Simulation summary

DFT-HSE06 gives P substituting for Ga in ZB AsGa (charge +1, spin 1/2, about C3v symmetry, nucleus: As with 1 P at 2.46 Å and 3 Ga at 2.48 to 2.49 Å, with the most spin, mean of 3 alike) (remark: the isotropic part lacks core polarization; in a test radical the isotropic part was over 25% off the all-electron value) a ⁷⁵As hyperfine principal component A$_1$ (ordered by increasing magnitude) of 195 MHz, an intermediate-magnitude principal value of the ⁷⁵As hyperfine tensor of 196 MHz and a ⁷⁵As principal hyperfine coupling constant of largest magnitude of 351 MHz.